DFT results

Formula, Symmetry, Theory, Result
CsAu2PS4, "I222, no. 23", r²SCAN+rVV10, density-of-states mass of conduction electrons 1.0 m₀; N_C (300 K) 2.6e+19 per cm³; energy separation to the next conduction band 0.73 eV; hole effective mass m_h* 0.77 m₀; density-of-states mass m_d* for holes 0.87 m₀; effective density of states at the valence band edge at 300 K 2e+19 per cm³
Cs3KIn2Br6, "C2/m, no. 12", r²SCAN+rVV10, density-of-states mass of conduction electrons 1.6 m₀; N_C (300 K) 4.9e+19 per cm³; energy separation to the next conduction band 0.06 eV; hole effective mass m_h* 3.3 m₀; density-of-states mass m_d* for holes 4.7 m₀; effective density of states at the valence band edge at 300 K 2.6e+20 per cm³
Mg2NiO3, "C2/m, no. 12", r²SCAN+U, density-of-states mass of conduction electrons 12 m₀; N_C (300 K) 1.1e+21 per cm³; gap to the next-higher conduction band in the same spin channel 0.00 eV; hole effective mass m_h* 5.2 m₀; density-of-states mass m_d* for holes 8.7 m₀; effective density of states at the valence band edge at 300 K 6.5e+20 per cm³
La2MgN2Cl2, "I4/mmm, no. 139", r2SCAN, density-of-states mass of conduction electrons 1.1 m₀; N_C (300 K) 2.9e+19 per cm³; energy separation to the next conduction band 0.22 eV; hole effective mass m_h* 1.0 m₀; density-of-states mass m_d* for holes 2.4 m₀; effective density of states at the valence band edge at 300 K 9.2e+19 per cm³
Y2OTe2, "Ibam, no. 72", r²SCAN+rVV10, density-of-states mass of conduction electrons 0.43 m₀; N_C (300 K) 7.1e+18 per cm³; energy separation to the next conduction band 1.71 eV; hole effective mass m_h* 0.37 m₀; density-of-states mass m_d* for holes 0.38 m₀; effective density of states at the valence band edge at 300 K 5.9e+18 per cm³
RbCeMgCl6, "P-31c, no. 163", r²SCAN+U, density-of-states mass of conduction electrons 34 m₀; N_C (300 K) 4.9e+21 per cm³; gap to the next-higher conduction band in the same spin channel 0.00 eV; separation between the spin-up and spin-down conduction band minima 0.83 eV; density-of-states mass m_d* for holes 25 m₀; effective density of states at the valence band edge at 300 K 3.2e+21 per cm³
Ra2ZnBi2, Ibam, r²SCAN+rVV10, density-of-states mass of conduction electrons 1.1 m₀; N_C (300 K) 3e+19 per cm³; energy separation to the next conduction band 0.19 eV; hole effective mass m_h* 0.60 m₀; density-of-states mass m_d* for holes 1.9 m₀; effective density of states at the valence band edge at 300 K 6.6e+19 per cm³
Rb3Zn2CoF9, "P-3m1, no. 164", r²SCAN+U, density-of-states mass of conduction electrons 25 m₀; N_C (300 K) 3.2e+21 per cm³; gap to the next-higher conduction band in the same spin channel 0.24 eV; density-of-states mass m_d* for holes 26 m₀; effective density of states at the valence band edge at 300 K 3.2e+21 per cm³; VB1–VB2 splitting in the spin channel of the VBM 0.00 eV
KUCl5, "C2/c, no. 15", r²SCAN+U, density-of-states mass of conduction electrons 23 m₀; N_C (300 K) 2.7e+21 per cm³; gap to the next-higher conduction band in the same spin channel 0.30 eV; density-of-states mass m_d* for holes 26 m₀; effective density of states at the valence band edge at 300 K 3.4e+21 per cm³; VB1–VB2 splitting in the spin channel of the VBM 0.00 eV
LaAu2O4, "C2/c, no. 15", r2SCAN, density-of-states mass of conduction electrons 9.1 m₀; N_C (300 K) 6.9e+20 per cm³; gap to the next-higher conduction band in the same spin channel 0.14 eV; hole effective mass m_h* 8.7 m₀; density-of-states mass m_d* for holes 11 m₀; effective density of states at the valence band edge at 300 K 9.3e+20 per cm³
CsNaNpBr6, "P-31c, no. 163", r²SCAN+rVV10, density-of-states mass of conduction electrons 12 m₀; N_C (300 K) 1e+21 per cm³; gap to the next-higher conduction band in the same spin channel 0.00 eV; separation between the spin-up and spin-down conduction band minima 0.60 eV; hole effective mass m_h* 48 m₀; density-of-states mass m_d* for holes 16 m₀
PaPuO6, I4/m, r2SCAN, density-of-states mass of conduction electrons 14 m₀; N_C (300 K) 1.4e+21 per cm³; gap to the next-higher conduction band in the same spin channel 0.01 eV; hole effective mass m_h* 0.94 m₀; density-of-states mass m_d* for holes 1.2 m₀; effective density of states at the valence band edge at 300 K 3.2e+19 per cm³
Nb2CoIrGe2, "Pm, no. 6", r2SCAN, density-of-states mass of conduction electrons 0.64 m₀; N_C (300 K) 1.3e+19 per cm³; energy separation to the next conduction band 0.00 eV; hole effective mass m_h* 1.2 m₀; density-of-states mass m_d* for holes 2.2 m₀; effective density of states at the valence band edge at 300 K 8.1e+19 per cm³
In2GeTe, "I-42d, no. 122", r²SCAN+rVV10, density-of-states mass of conduction electrons 0.023 m₀; N_C (300 K) 8.8e+16 per cm³; energy separation to the next conduction band 1.14 eV; hole effective mass m_h* 0.37 m₀; density-of-states mass m_d* for holes 1.1 m₀; effective density of states at the valence band edge at 300 K 2.8e+19 per cm³
monoclinic Na2Co2TeO6, -, r²SCAN+U, density-of-states mass of conduction electrons 0.52 m₀; N_C (300 K) 9.5e+18 per cm³; gap to the next-higher conduction band in the same spin channel 1.03 eV; hole effective mass m_h* 17 m₀; density-of-states mass m_d* for holes 19 m₀; effective density of states at the valence band edge at 300 K 2e+21 per cm³
Sr2YNpO6, "P21/c, no. 14", r2SCAN, density-of-states mass of conduction electrons 14 m₀; N_C (300 K) 1.3e+21 per cm³; gap to the next-higher conduction band in the same spin channel 0.00 eV; hole effective mass m_h* 11 m₀; density-of-states mass m_d* for holes 8.1 m₀; effective density of states at the valence band edge at 300 K 5.8e+20 per cm³